Within r2SCAN on r2SCAN+rVV10 geometries, a surface Ti atom (bonded to 5 O, and to N of the adsorbate; 1.6 Å below the adsorbate-free surface's top heavy atom) beside intact adsorbed aniline on hydroxylated (001) surface of anatase TiO2 with 4.7 terminal OH groups per nm² (coverage 0.78 per nm²) (remark: the real surface's full reconstruction is left out) is found to have a ground-state Bader charge of Ti of 2.31 e.